Computed values

At the SevenNet-0 (machine-learned potential) level, Ru4Ni intermetallic in Immm shows a V/N of 13 Å³/atom. According to SOGGA, the (11-20) surface of KPtF6 in R-3m (7.6 Å film) has a density of states within about 0.2 eV of the Fermi energy of 1.576 states/eV per atom. According to BLYP, the (010) surface plane of brookite (titanium dioxide) (d_slab = 13.8 Å) has a valence band maximum below the vacuum level of 7.5 eV. Experimentally, TiO2 (phase not stated) has an ionisation energy of 7.3 eV. At the HISS level, AgSb3Te4 in I4/mmm shows a calculated band gap of 0.0 eV. At the PBEsol level, a Sb_Bi center in platinum bismuth telluride (Pt2BiTe3) in P-3m1 (1 out of 6) shows a ΔE_sub of -0.1 eV. At the r2SCAN level, a Te_Cd^{×} center (site 2 of 4) in Cd4Hg2S3Te3 in P1 (24-atom host supercell, chemical potentials taken from the elemental phases) shows an E_f of 2.8 eV. At the r2SCAN+rVV10 level, a Fe_Ni center in CaNi3Cu2 intermetallic in P6/mmm (1 out of 18) shows a density of states within about 0.4 eV of the Fermi energy of 0.784 states/eV per atom, a spin polarization near the Fermi level of -33.62 %, a net spin magnetisation per cell of 6.86 μB and a maximum local spin moment of 3.068 μB. At the LDA level, Mn2Pt10AsP in I4/mmm shows a MAE (positive for easy axis) of -0.226 meV atom⁻¹, a MAE density (easy axis if positive) of -2.440 MJ/m³, an orbital part of the moment on the most strongly magnetic element of 0.037 μB, an energy relative to the composition-weighted average of MnPt5P and MnPt5As in their P4/mmm forms of 7.434 meV atom⁻¹, a ν_VRH of 0.347 and an aggregate compressional wave velocity VP of 4.581 km/s.